Simulation summary

VWSi4(010) [Cmmm], 3.9 Å thick film by PET-OMAD-S (machine-learned potential) => surface formation energy 2.39 J m-2
InGaSe2 [R3m], sheet, 1 layer by HSE06@PBE => theoretical band-gap energy 2.39 eV
TaW [Cmme] by LDA => electronic density of states near the Fermi level (within about 0.2 eV) 0.706 states/eV per atom, mean Fermi velocity ⟨v_F⟩ 5.889 10⁵ m/s
BaLi2GeS4 [I-42m], (100) surface, 16.7 Å film by r2SCAN => CBM depth below vacuum 3.83 eV